Compound	Space group	Case	Method	Result
Li$_{2}$CaGeSe$_{2}$S$_{2}$	Fmm2, orthorhombic	-	r²SCAN	lowest q = 0 optical phonon frequency ν$_{opt}$ (minus sign if imaginary) 97.32 1/cm
TiMoAu	P4/nmm, tetragonal	on the lattice of TiNbAu	r²SCAN	bulk resistivity at room temperature 23.6 uOhm cm